First-principles data

We ran r²SCAN+rVV10 on the reaction Hf-O + H2 → Hf-H + H-O of one molecule with one Hf-O bond in amorphous-phase HfAl$_{2}$O$_{5}$ (representative Hf–O bond of 2.11 Å, attacked Hf 7-coordinated by O, leaving O bonded to 2 Al and 1 Hf at 100° and 101° to the bond, reactant complex with the molecule alongside) (remark: a learned potential made the glass; other bonds change too) and found that its net Bader charge of the hafnium atom under attack is 2.63 e, its AIM charge on the departing oxygen atom is -1.54 e, its atoms-in-molecules (AIM) net charge of the molecule's attacking hydrogen is 0.00 e and its net atomic charge of the transferred H from Bader analysis is -0.04 e.
When the reaction Hf-O + H2 → Hf-H + H-O of one molecule with one Hf-O bond in amorphous-phase Hf$_{2}$Si$_{2}$O$_{5}$N$_{2}$ (at one 2.11 Å bond picked as typical, with the attacked Hf bonded to 4 O and 2 N, and the leaving O to 1 Si and 2 Hf at angles of 97° and 100° to the bond, with the molecule beside it, before it reacts) is calculated with r²SCAN+rVV10 (remark: a learned potential made the glass; other bonds change too), the net Bader charge of the hafnium atom under attack is 2.53 e, the AIM charge on the departing oxygen atom is -1.47 e, the atoms-in-molecules (AIM) net charge of the molecule's attacking hydrogen is -0.04 e and the net atomic charge of the transferred H from Bader analysis is 0.06 e.